{"formula": "bare Ru(0001)", "case": "reaction C6H18NSi2* + H2O → SiMe3(NHSiMe3) + OH* at a full inhibitor layer of hexamethyldisilazane (bound by SiMe3(NHSiMe3) → Si2C6H18N* + ½ H2; 1.9 per nm²), 1.57 nm² cell, gas at 10 Pa", "xc": "transition-state theory on r²SCAN+rVV10", "remark": "this method missed its lab check on layers' densities and losses; the loss may only thin the layer", "log10 of the net rate per site in s⁻¹ at 150 °C, for this reaction in the absence of competing ones": -2.7, "log10 of the net rate per site in s⁻¹ at 250 °C, for this reaction in the absence of competing ones": -0.5, "log10 of the net rate per site in s⁻¹ at 350 °C, for this reaction in the absence of competing ones": -0.2, "log10 of the net rate per site in s⁻¹ at 450 °C, for this reaction in the absence of competing ones": 0.0}
{"formula": "gaseous Zr(SiH3)Cl3", "case": "name: trichloro(silyl)zirconium", "xc": "ωB97X-D3(BJ)", "internuclear separation R(Zr–Si) [angstrom]": 2.686, "Zr(center)–Cl(ligand) distance [angstrom]": 2.314, "minimum Cl-Zr-Cl angle [°]": 115, "max. bond angle Cl-Zr-Cl [°]": 116, "θ_min(Cl–Zr–Si) [°]": 102, "max. bond angle Cl-Zr-Si [°]": 103}
{"formula": "disordered RuO2 layer on Ru(0001), with 3.8 OH per nm² (a model of ruthenium's native oxide)", "case": "reaction Ru(tmm)(CO)3 → Ru(tmm)(CO)2* + CO (Ru(tmm)(CO)3 = tricarbonyl(trimethylenemethane)ruthenium), A = 1.57 nm², P = 10 Pa", "xc": "transition-state theory on rev-vdW-DF2//r²SCAN+rVV10", "remark": "this method missed its lab check on sticking probabilities; includes a change of the surface's moments; its electronic state is in doubt; one patch of a glass that a learned potential made; other bonds change too; the adsorbed molecule has a nearly broken bond; the adsorbed product is no minimum; with estimated vibrations", "log10 of the net rate per site in s⁻¹ at 150 °C, for this reaction in the absence of competing ones": -8.6, "log10 of the net rate per site in s⁻¹ at 250 °C, for this reaction in the absence of competing ones": -7.2, "log10 of the net rate per site in s⁻¹ at 350 °C, for this reaction in the absence of competing ones": -6.2, "log10 of the net rate per site in s⁻¹ at 450 °C, for this reaction in the absence of competing ones": -5.5}
{"formula": "near-interfacial V_O defect containing 2 added F atoms, a-HfO2 on a-InGa3Zn2O8", "case": "within non-crystalline HfO2, 1.0 Å from interface no. 1", "xc": "DFT-HSE06", "remark": "one site in one model", "net spin moment of the cell at charge +1 [Bohr magnetons]": 1, "largest atomic Hirshfeld spin population, on O, charge state +1 [Bohr magnetons]": 0.56}
{"formula": "Ta,N-codoped monoclinic ZrO2 (P21/c) with Ta on 6.25% of cation sites and N on 3.12% of anion sites", "case": "relaxed lattice parameters and positions (zero stress), one Zr30Ta2O62N2 SQS, no configurational averaging", "xc": "DFT (LDA)", "remark": "not checked against measurements", "average high-frequency dielectric constant ε∞": 5.48}
{"formula": "amorphous In-Ga-Zn-O (In:Ga:Zn = 1:3:6)", "case": "O atom (neighbours Ga at 1.83 Å (which has 3 O), Zn at 1.97 Å (4 O), Zn at 2.01 Å (4 O), Zn at 2.22 Å (4 O); 3.1 Å from the defect) at an O vacancy (charge +1; the missing O was bonded to 1 Ga and 3 Zn; nearest metals Zn at 1.8 Å, Ga at 1.8 Å, Zn at 2.4 Å, Zn at 2.7 Å and Zn at 3.3 Å)", "xc": "LAK on r²SCAN geometries", "remark": "a learned potential made the glass; this form is never the stable one in HSE06", "s-orbital spin population in the atom's PAW sphere [electrons]": 0.004, "α minus β p-electron population in the atom's PAW sphere [electrons]": 0.065}
{"formula": "single H adatom on a freestanding 1T-PtS2 monolayer", "xc": "r²SCAN+rVV10 + SOC", "remark": "such values missed their lab check", "trap level Et − Ev (+1/0) [eV]": 0.89, "trap depth Ec − Et (+1/0) [eV]": 1.12, "ε(+1/0) vs. vacuum [eV]": -5.71, "trap level Et − Ev (0/-1) [eV]": 1.74, "trap depth Ec − Et (0/-1) [eV]": 0.28, "ε(0/-1) vs. vacuum [eV]": -4.86}
{"formula": "InP", "sg": "F-43m", "case": "under equibiaxial tensile strain in the (111) plane, relaxed along the normal", "xc": "RPBE", "remark": "not checked against measurements", "biaxial σ_ideal (true stress, first peak) [GPa]": 9.27, "biaxial engineering strain ε_peak corresponding to the peak stress [%]": 18}
{"formula": "free-standing (001) slab of nonpolar orthorhombic (Pbcn) Hf0.5Zr0.5O2 with 8 cation layers", "case": "hkl relative to a 5.0 Å × 5.7 Å × 5.2 Å cell, alternating Hf and Zr cation planes, unpassivated", "xc": "HSE06 on r²SCAN+rVV10 geometries", "remark": "this method missed its lab check; the k-mesh can miss a band edge", "IE from the bulk valence band edge (two-face mean) [eV]": 8.23}
{"formula": "amorphous Al2O3 with 7.2 OH/nm²", "case": "reaction O-H* + SnCl4 → O-SnCl3* + HCl, 1.11 nm² supercell", "xc": "optB88-vdW//r²SCAN+rVV10", "remark": "r2SCAN+rVV10 missed its lab check on barriers; one patch of a glass that a learned potential made; other bonds change too; the products lie above the transition state; the slab has a lower form", "barrier height measured from the adsorbed state [eV]": 0.61, "ΔE‡ relative to the separated reactants [eV]": -0.88}
{"formula": "amorphous InGaZnO4 quenched at 3 K/ps", "case": "O atom (neighbours Ga at 1.88 Å (which has 4 O), Ga at 2.00 Å (3 O), Zn at 2.08 Å (4 O), Zn at 2.30 Å (4 O); 2.47 Å from the defect) at an O vacancy (charge 0; the missing O was bonded to 2 Ga and 2 Zn; nearest metals Ga at 1.5 Å, Zn at 1.8 Å, Zn at 1.9 Å, Ga at 2.4 Å and Zn at 3.5 Å)", "xc": "HSE06 ΔSCF on r²SCAN geometries", "remark": "not checked against measurements; a learned potential made the glass", "core-electron binding energy shift ΔCEBE of O 1s from the O mean in the defect-free film [eV]": 0.27}
{"formula": "wurtzite GaN with 16.7% Zn and 16.7% Ti on the cation sublattice", "case": "(0001) film, equibiaxial strain -2%, one SQS realization, cell contents Ga32Zn8Ti8N48", "xc": "DFT (LDA)", "remark": "the same calculation in r2SCAN+rVV10 missed its lab check", "high-frequency relative permittivity ε∞ perpendicular to c": 6.62, "εzz^∞ (z ∥ c)": 6.98}
{"formula": "clean molybdenum (110) surface", "case": "reaction HfCl4 → HfCl3* + Cl* at a full inhibitor layer of 3-hexyne (bound by hexyne → C6H9* + ½ H2; 3.3 per nm²), less one molecule per cell,, A = 1.54 nm², P = 10 Pa", "xc": "transition-state theory on rev-vdW-DF2//r²SCAN+rVV10", "remark": "not checked against measurements; from a constrained structure, not a true saddle; the rate leaves out the wait in a deeper state, so may be far too fast; the top may be a constrained point on the way into the layer; with estimated vibrations", "log10 of the net rate per site in s⁻¹ at 150 °C, for this reaction in the absence of competing ones": 0.2, "log10 of the net rate per site in s⁻¹ at 250 °C, for this reaction in the absence of competing ones": 0.2, "log10 of the net rate per site in s⁻¹ at 350 °C, for this reaction in the absence of competing ones": 0.0}
{"formula": "Si0.5Ge0.5(100)-(2×1), with one F on each dimer atom", "case": "etch step (*Ge)2(*SiF)GeF + F(g) → (*Ge)(*SiF)GeF2 + *Ge• (F• breaking the Ge-Ge back bond), 1.22 nm² cell", "xc": "RPBE//r²SCAN+rVV10", "remark": "not checked against measurements; its electronic state is in doubt; one random arrangement of the alloy", "reaction energy from the separated reactants to the product [eV]": -2.88}
{"formula": "aqueous cleavage of the Si-O bond of Si(OCH3)2(CH=CH2)-OCH3 by acid hydrolysis with H3O⁺", "case": "explicit solvation by 3 further H2O, 1 mol dm⁻³ etchant, by an associative mechanism", "xc": "ωB97M-V/C-PCM//B3LYP-D4", "remark": "this method missed its lab check; probably too high, as the hydronium must stay beside the bond", "ΔG‡(25 °C, largest rise from reactants or any earlier minimum) [kJ/mol]": 77.7, "lg(k/s⁻¹) per bond from Eyring theory at 25 °C and c(etchant) = 1 mol/L": -0.8}
{"formula": "a free-standing (111) film of 5 cation layers cut from polar orthorhombic (Pca21) ZrO2", "case": "polar axis c, with 6 H2O taken up on each face per 46 Å² cell", "xc": "PBEsol on r²SCAN+rVV10 geometries", "remark": "not checked against measurements", "parent-crystal ΔE vs. bulk monoclinic (P21/c) [meV per cation]": 52.3}